Calculated properties

At the PET-OMAD-S (machine-learned potential) level, AlAg2BSe4 (I-4) (remark: doubtful: the cell and its end members may not have kept one structure) shows an energy relative to the composition-weighted average of AgAlSe2 and AgBSe2 in their I-42d forms of 8.223 meV/atom.